First-principles data

Formula	Symmetry	System	Functional	Result	experiment
Ti6NbAl5	P2/m, No. 10	-	MACE-MPA-0 (machine-learned potential)	heat of formation -0.3 eV per atom	-
InGaS3	R3m, No. 160	-	rev-vdW-DF2	heat of formation -0.6 eV per atom	-
Co3Al2	R-3m, No. 166	uniaxial strain ∥ [0001]: +1.6%	EAM (force field)	volume per atom 14 A^3/atom	-
NiAg6	I4/mmm	-	PET-OMat-S (machine-learned potential)	volume per atom 17 A^3/atom	-
BaCo3Ni2	P6/mmm, No. 191	lattice fixed to that of BaRh3Ni2	r2SCAN	net magnetization 1.1 Bohr magnetons per atom	-
Ge6H12N3OP	R3m	-	r²SCAN+rVV10	electron effective mass m* 0.91 m_0	-
wurtzite ZnSe	-	uniaxial strain ∥ [1-100]: -2.25%	optB88-vdW	electron effective mass m* 0.09 m_0	unstrained ZnSe (cubic, F-43m): electron mass 0.17 m_e
SrNiCuSi	R3m, No. 160	-	SevenNet-l3i5 (machine-learned potential)	arithmetic mean of the Voigt and Reuss shear moduli 27.65 GPa; Young's modulus E in the Hill approximation 72.51 GPa; stiffness matrix element C11 137.2 GPa; stiffness matrix element C12 55.49 GPa; stiffness matrix element C13 31.74 GPa; stiffness matrix element C33 87.18 GPa	-
FeCo2Pt4Ni	P2/m, No. 10	(100) in-plane biaxial strain of +1%	PBEsol	volume per atom 13 A^3/atom	-
TaAu3	I4/mmm, No. 139	-	HSE06	stiffness matrix element C13 191.3 GPa; stiffness matrix element C33 226.3 GPa; stiffness matrix element C44 109.6 GPa; Poisson's ratio (Voigt–Reuss–Hill average) 0.377; longitudinal sound velocity v_l (polycrystalline) 3.808 km/s; polycrystalline transverse sound velocity 1.690 km/s	-
Sn4Pb	P-3m1	-	r²SCAN-L	heat of formation 0.2 eV per atom	-
VSnNbS6	R3, No. 146	-	LDA	highest spin moment of any atom 0.000 Bohr magnetons	-